First-principles data

* BiCd$_{2}$ (#69): MACE-MPA-0 (machine-learned potential) (remark: doubtful: it relaxed to a cell whose proportions differ from the given one's by over 8%) energy relative to the P6/mmm structure -18.84 meV/atom
* InAlZnO4 (R3m): PBEsol formation energy -2.13 eV/atom